First-principles data

RhCl(CO)₂/Rh(111) | RPBE//rev-vdW-DF2 (remark: the same calculation in rev-vdW-DF2 missed its lab check) | E_ads (negative if bound): -1.92 eV | E_form (ref. Rh(s), CH₄(g), H₂O(g), HCl(g), H₂(g)): 2.72 eV
asymmetric 33.6° grain boundary (-2 -13 5)/(-3 -3 2) (Σ33) in CsCl-type NiAl | RPBE (remark: not checked against measurements) | γ_GB: 1.06 J/m^2
freestanding (010)-oriented nonpolar Pbcn Hf₀.₅Zr₀.₅O₂ thin film with a thickness of 2 cation layers, indexed on a 4.9 × 5.7 × 5.2 Å cell, Hf and Zr in alternate planes, bare | r2SCAN+rVV10 (remark: not checked against measurements; it may have no barrier to the lower form; only metastable) | effective coordination number (ECoN) of cation layer 1 from the higher-vacuum-level surface: 4.9 | effective coordination number (ECoN) of cation layer 2 from the higher-vacuum-level surface: 4.9
SiO₂(101) (α-cristobalite, single SiOH: 4.9 nm⁻²), adsorbed product of the step Si-O-H* + HfCl4 → Si-O-HfCl3* + HCl (earlier: SiCl4 binds at O-H and loses Cl as HCl, then H2O replaces the grafted group's Cl with OH, releasing HCl (three times)), coverage 0.61 per nm² | r2SCAN on r2SCAN+rVV10 geometries (remark: the product may have lower forms) | vacuum level with the adsorbate relative to that of the adsorbate-free surface: 0.37 eV
interstitial H in amorphous In-Ga-Zn oxide (In:Ga:Zn = 2:3:1), mean over samples | HSE06 (relaxed in HSE06) + transition-state theory with r2SCAN prefactors (remark: a learned potential made the glass; the activation energy is too high, to judge by measurements) | lg(D / cm² s⁻¹) at 100 °C for q = +1: -19.8 | lg(D / cm² s⁻¹) at 200 °C for q = +1: -16.0 | lg(D / cm² s⁻¹) at 300 °C for q = +1: -13.5 | lg(D / cm² s⁻¹) at 400 °C for q = +1: -11.7
InN, interstitial Ru atom (Ruᵢ) | r2SCAN | net atomic charge of Ru from Bader analysis, defect charge state +4: 0.92 e | net atomic charge of Ru from Bader analysis, defect charge state +3: 0.69 e | net atomic charge of Ru from Bader analysis, defect charge state +2: 0.62 e
gas-phase negative ion formation via e⁻ + InHI → InH + I⁻ | B2GP-PLYP-D3(BJ)//ωB97X-D3(BJ) (remark: not checked against measurements) | thermodynamic threshold (T = 0 K): -1.26 eV
GaN, F-P pair (F_N–P_N), charge +2, atom: P with 4 Ga at 2.18 to 2.23 Å, part of the defect | HSE06 ΔSCF on r2SCAN geometries (remark: such values missed their lab check, which had only other elements) | P 2p BE shift referenced to the phosphorus-on-gallium defect with charge +2: -5.29 eV
product complex of the vapor-phase ligand redistribution RuOF₄ + AlCl₃ → RuOClF₃ + AlCl₂F, singlet | PW6B95-D3(BJ)//ωB97X-D3(BJ) (remark: not checked against measurements) | H − H(separated reactants) at 298 K: -169.6 kJ mol⁻¹
Ta3Be2 (P4/mbm) | r2SCAN (remark: not checked against measurements) | (ħω_p,a)²: 17.5 eV² | (ħω_p,c)²: 33.5 eV²
interstitial H in amorphous In-Ga-Zn oxide (In:Ga:Zn = 2:1:3), 162-atom sample no. 7, Fermi level at the conduction band minimum, against ½H2 | HSE06 (remark: a learned potential made the glass; not checked against measurements) | defect formation energy at the lowest-energy site, q = +1: -1.02 eV | minimum formation energy across sites in the -1 charge state, excluding non-hydride configurations at -1: 0.79 eV
HfN (Fm-3m), randomly distributed S_N substitutional defects, 12.0 per 100 lattice sites, or 24% of the N sites | PBEsol | smallest nearest-neighbour separation between sulfur atoms: 2.96 angstrom | minimum S–N nearest-neighbor distance: 3.08 angstrom | minimum S–Hf nearest-neighbor distance: 2.34 angstrom | smallest nearest-neighbour separation between nitrogen atoms: 3.06 angstrom | minimum N–Hf nearest-neighbor distance: 2.09 angstrom | smallest nearest-neighbour separation between hafnium atoms: 2.80 angstrom
adsorbate-free Si(001)-(2×1) strained biaxially by +3.0% in the surface plane, reaction Sn (adatom) + Si (top layer) → Sn (top layer) + Si (adatom) (an adatom's exchange into the top layer), 2.51 nm² cell | r2SCAN+rVV10 (remark: not checked against measurements) | energy of reaction: 0.15 eV
GaAs, interstitial H atom (Hᵢ), charge +1, C3v symmetry | PBEsol at r2SCAN's lattice | bond length r(H–As) at the defect centre (64-site cell, one-point Brillouin-zone sampling): 1.559 angstrom
a regular C-C bond with added F near the interface of SiO2 on the polar faces of 4H-SiC (model 4), 1.1 Å into the 4H-SiC from interface 1, the Si face, (0001), of 4H-SiC against SiO2 | r2SCAN (remark: one site in one model; a metastable level in HSE06; the passivant doesn't stay bonded at the defect; the defect moves or rebonds away from this site; the same calculation in HSE06 missed its lab check) | thermodynamic transition level ε(+1/0) relative to the 4H-SiC valence band maximum: 1.06 eV | thermodynamic transition level ε(0/-1) relative to the 4H-SiC valence band maximum: 0.46 eV
isolated neutral Os–Pb atom pair, lowest electronic state found, positive if the Pb end is positive | scalar-relativistic r2SCAN | dipole at 1.6 Å internuclear separation: 0.78 D | dipole at 1.8 Å internuclear separation: 1.06 D | dipole at 2 Å internuclear separation: -0.24 D | dipole at 2.2 Å internuclear separation: 0.00 D | dipole at 2.4 Å internuclear separation: 0.29 D
first-order saddle point on the gas-phase ligand-exchange pathway from MoOF₄ + SiH₂Cl₂ to MoH(O)F₃ + SiHCl₂F, singlet path | ωB97X-D3(BJ) | distance between the Mo and F atoms of the bond being broken: 2.04 angstrom | MBO(Mo–F) for the breaking bond: 0.44 | distance between the Si and H atoms of the bond being broken: 1.56 angstrom | MBO(Si–H) for the breaking bond: 0.56 | forming Mo–H bond length: 1.93 angstrom | Mayer bond order of the developing molybdenum–hydrogen bond: 0.38
bare Ru(0001), reaction [S]* + Hf(NMe2)4 → NMe2* + [S]Hf(NMe2)3* (Hf(NMe2)4 = tetrakis(dimethylamido)hafnium) at a full inhibitor layer of benzenethiol (bound by PhSH → C6H5* + S* + ½ H2; 1.9 per nm²), 1.57 nm² cell, gas at 10 Pa | transition-state theory on r2SCAN+rVV10 (remark: not checked against measurements; from a constrained structure, not a true saddle; with estimated vibrations) | log10 A (s⁻¹), reaction from the adsorbed state, 250 °C: 8.6 | log10 of the surface reaction rate constant relative to the adsorbed state, k in s⁻¹, T = 250 °C: -5.5
Ba-substituted Ruddlesden-Popper Sr₂TiO₄ (1 Ba on Sr sites per 4 f.u.), stress-free, space group P4mm, the ideal Ruddlesden-Popper cell's axes a ≤ b | LDA (remark: not checked against measurements) | cell parameter a: 3.849 angstrom | length of lattice vector b: 3.849 angstrom | unit-cell edge length c: 12.473 angstrom | V_cell/Z: 92.42 Å^3 | average M–X–M angle between connected octahedra: 179.2 deg
O_i in amorphous InGaZnO₄ with a low mass density of 4.75 g/cm³, at a site where it rests at charge 0 as a peroxide ion, with O bonded to Ga at 1.94 Å, Zn at 2.21 Å, and O bonded to Ga at 2.05 Å, In at 2.21 Å | HSE06 (relaxed in HSE06) (remark: a learned potential made the glass; not checked against measurements, and a related check on crystals missed; one site in one model; includes a lasting rearrangement of the glass) | E_c − ε(0/-): 1.24 eV | E_c − ε(-/2-): 1.45 eV | ε(0/2-) − E_v: 1.38 eV | ε(0/-) − E_v: 1.48 eV | ε(-/2-) − E_v: 1.27 eV
the reaction cyclo[C(CH2CH3)(SiI3)CHCHCHCH]* → (EtCp)* + SiI3* on Si-terminated NiSi2(111) | RPBE//rev-vdW-DF2 (remark: not checked against measurements) | Δ_rE for separately adsorbed species: -1.16 eV
Ga dangling bond (backed by three As) with added OH near the interface of Al2O3 on In0.5Ga0.5As(110), 0.8 Å into the In0.5Ga0.5As from interface 2, the lower (110) face of In0.5Ga0.5As against Al2O3 | HISS (remark: one site in one model; the site was built around H, so may be tight; a lower structure may be missing; the passivant also bonds to other atoms; includes a wider rearrangement of the stack; not checked against measurements) | passivation reaction energy (negative if exothermic) exchanging atoms with O2 molecules and H2 molecules (Fermi level at mid-gap of In0.5Ga0.5As): -4.08 eV | passivation reaction energy (negative if exothermic) from H2O, releasing 1/2 H2 (Fermi level at mid-gap of In0.5Ga0.5As): -1.33 eV
Cu(iPr-amd) adsorbed on Al-terminated θ-CuAl2(001), iPr-amd: N,N'-diisopropylacetamidinate | r2SCAN+rVV10//rev-vdW-DF2 (remark: the same calculation in rev-vdW-DF2 missed its lab check) | E_ads (negative if bound): -4.68 eV | formation energy taking Cu(s), CH₄(g), NH₃(g) and H₂(g) as the reference states: 6.21 eV
isolated neutral F–Tl atom pair, lowest electronic state found, classical scattering by the repulsive part of the potential, by centre-of-mass energy | scalar-relativistic MP2 (remark: not checked against measurements) | diffusion cross-section Q⁽¹⁾ at E = 100 eV: 3.47 Å² | diffusion cross-section Q⁽¹⁾ at E = 300 eV: 2.10 Å² | diffusion cross-section Q⁽¹⁾ at E = 1000 eV: 1.08 Å² | diffusion cross-section Q⁽¹⁾ at E = 3000 eV: 0.528 Å²